Compound & Symmetry & Theory & Result \\
\hline
Pd-Pt-Cu compound Pd₃Pt₁₂Cu & P4/mmm, No. 123 & r2SCAN meta-GGA & mean Bader charge (Pd) 0.19 e; mean Bader charge (Pt) -0.09 e; mean Bader charge (Cu) 0.50 e \\
Sc-Co-Cu-Zn compound Sc₄CoCu₂Zn & R3̄m, No. 166 & r2SCAN meta-GGA & mean Bader charge (Sc) 1.47 e; mean Bader charge (Co) -1.64 e; mean Bader charge (Cu) -1.46 e; mean Bader charge (Zn) -1.30 e \\
C12H23PSe & P-1 & r2SCAN+rVV10 & mean Bader charge (C) -0.14 e; mean Bader charge (H) 0.01 e; mean Bader charge (P) 1.93 e; mean Bader charge (Se) -0.57 e \\
Sr2Pd3Sb2As & Immm & r2SCAN meta-GGA & mean Bader charge (Sr) 1.44 e; mean Bader charge (Pd) -0.58 e; mean Bader charge (Sb) -0.13 e; mean Bader charge (As) -0.88 e \\
Hf-Ni-Rh compound HfNiRh₂ & P4/mmm, No. 123 & r2SCAN meta-GGA & mean Bader charge (Hf) 1.74 e; mean Bader charge (Ni) -0.21 e; mean Bader charge (Rh) -0.76 e \\
cesium potassium lanthanum bromide CsK₂LaBr₆ & R3, No. 146 & r2SCAN+rVV10 & mean Bader charge (Cs) 0.86 e; mean Bader charge (K) 0.85 e; mean Bader charge (La) 2.03 e; mean Bader charge (Br) -0.76 e \\
yttrium zinc nitride Y₃ZnN & Pm3̄m, No. 221 & r2SCAN meta-GGA & mean Bader charge (Y) 1.48 e; mean Bader charge (Zn) -2.36 e; mean Bader charge (N) -2.09 e \\
Rh₂GeSb & P2₁/m, No. 11 & r2SCAN meta-GGA & mean Bader charge (Rh) -0.46 e; mean Bader charge (Ge) 0.41 e; mean Bader charge (Sb) 0.51 e \\
ScMg2 & Cmcm & r2SCAN meta-GGA & mean Bader charge (Sc) 0.79 e; mean Bader charge (Mg) -0.40 e \\
ordered Ba₀.₅Sr₀.₅PtSn₂ & Amm2, No. 38 & r2SCAN meta-GGA & mean Bader charge (Ba) 1.23 e; mean Bader charge (Sr) 1.40 e; mean Bader charge (Pt) -1.40 e; mean Bader charge (Sn) 0.04 e \\
cesium rubidium plutonium oxide Cs₃Rb₂PuO₆ & C2/m, No. 12 & r2SCAN+U & mean Bader charge (Cs) 0.82 e; mean Bader charge (Rb) 0.84 e; mean Bader charge (Pu) 2.70 e; mean Bader charge (O) -1.14 e \\
SnP₂Se₆ & R3, No. 146 & r2SCAN+rVV10 & mean Bader charge (Sn) 1.33 e; mean Bader charge (P) 0.41 e; mean Bader charge (Se) -0.36 e \\
Fe-Pt compound Fe₂Pt & Pnma, No. 62 & r2SCAN meta-GGA & mean Bader charge (Fe) 0.52 e; mean Bader charge (Pt) -1.04 e \\
ilmenite-type zinc metasilicate & R3̄, No. 148 & r2SCAN meta-GGA & mean Bader charge (Zn) 1.39 e; mean Bader charge (Si) 3.32 e; mean Bader charge (O) -1.57 e \\
La-Ir-Ga compound La₂IrGa₁₀ & I4/mmm, No. 139 & r2SCAN meta-GGA & mean Bader charge (La) 1.46 e; mean Bader charge (Ir) -1.44 e; mean Bader charge (Ga) -0.15 e \\
ordered CaZnGe₀.₅Si₀.₅ & P6̄m2, No. 187 & r2SCAN meta-GGA & mean Bader charge (Ca) 1.41 e; mean Bader charge (Zn) -0.17 e; mean Bader charge (Ge) -1.28 e; mean Bader charge (Si) -1.21 e \\
La-Mg-Au-Al compound LaMgAuAl₂ & Imm2, No. 44 & r2SCAN meta-GGA & mean Bader charge (La) 1.47 e; mean Bader charge (Mg) 1.49 e; mean Bader charge (Au) -2.76 e; mean Bader charge (Al) -0.10 e \\
vanadium arsenide V₅As & Cmmm, No. 65 & r2SCAN meta-GGA & mean Bader charge (V) 0.27 e; mean Bader charge (As) -1.37 e \\
Zr3NbN4 & R-3m & r2SCAN meta-GGA & mean Bader charge (Zr) 1.99 e; mean Bader charge (Nb) 1.78 e; mean Bader charge (N) -1.94 e \\
VTlPS₅ & C2/m, No. 12 & r2SCAN meta-GGA & mean Bader charge (Tl) 0.69 e; mean Bader charge (V) 1.60 e; mean Bader charge (P) 1.70 e; mean Bader charge (S) -0.80 e \\
calcium lead telluride CaPb₅Te₆ & C2/m, No. 12 & r2SCAN+rVV10 & mean Bader charge (Ca) 1.46 e; mean Bader charge (Pb) 0.78 e; mean Bader charge (Te) -0.90 e \\
Co₃GeSe₅ & P2/m, No. 10 & r2SCAN meta-GGA & mean Bader charge (Co) 0.39 e; mean Bader charge (Ge) 0.37 e; mean Bader charge (Se) -0.31 e \\
ordered Hf₀.₅Ti₀.₅Nb₇ & Cmmm, No. 65 & r2SCAN meta-GGA & mean Bader charge (Hf) 0.63 e; mean Bader charge (Ti) 0.91 e; mean Bader charge (Nb) -0.11 e \\
Y-Ni-Ag compound Y₃Ni₂Ag & P4/mmm, No. 123 & r2SCAN meta-GGA & mean Bader charge (Y) 1.52 e; mean Bader charge (Ni) -1.61 e; mean Bader charge (Ag) -1.32 e \\